Task: estimate the r2SCAN+rVV10 result for PtTe2 (platinum ditelluride) [#61].
Answer: theoretical excess of a free layer's least direct gap over its band gap 0.03 eV, depth of a free layer's highest filled level below the vacuum's 5.40 eV, step in the vacuum level across a free layer 0.00 eV, theoretical excess of a free layer's band gap over the crystal's 1.01 eV and net moment of a free layer 0 μB per nm²

Task: estimate the r2SCAN+rVV10 result for Bi2Sn2Se2S3 [#164] (orbitals: Bi S Se Sn).
Answer: theoretical excess of a free layer's least direct gap over its band gap 0.10 eV, depth of a free layer's highest filled level below the vacuum's 5.46 eV, step in the vacuum level across a free layer 0.00 eV, theoretical excess of a free layer's band gap over the crystal's 0.19 eV and net moment of a free layer 0 μB per nm²

Task: estimate the rev-vdW-DF2 result for TlOCl (thallium(III) oxychloride) [#59].
Answer: theoretical excess of a free layer's least direct gap over its band gap 0.26 eV, depth of a free layer's highest filled level below the vacuum's 7.69 eV, step in the vacuum level across a free layer 0.00 eV, theoretical excess of a free layer's band gap over the crystal's 0.36 eV and net moment of a free layer 0 μB per nm²

Task: estimate the vdW-DF-cx result for AlOCl [Pmmn].
Answer: theoretical excess of a free layer's least direct gap over its band gap 0.25 eV, depth of a free layer's highest filled level below the vacuum's 7.92 eV, step in the vacuum level across a free layer 0.00 eV, theoretical excess of a free layer's band gap over the crystal's 0.01 eV and net moment of a free layer 0 μB per nm²